HSE06 gives B in place of Si with additional H near the interface of amorphous SiO2 atop amorphous InGaZnO4 in model 2 (within non-crystalline SiO2, 3.0 Å from interface no. 1) (remark: one site in one model; one charge is only metastable; this method missed its lab check) a transition level above valence band of amorphous InGaZnO4 (+1/0) of -1.03 eV.
HSE06 gives C substituting for O, with F added, near the a-Al2O3/a-InGaZnO4 interface (within non-crystalline InGaZnO4, 1.2 Å from interface no. 1) (remark: one site in one model; one charge is only metastable; the glass itself may hold the carrier; includes a wider rearrangement of the stack; this method missed its lab check) a transition level above valence band of amorphous InGaZnO4 (+2/+1) of 2.74 eV.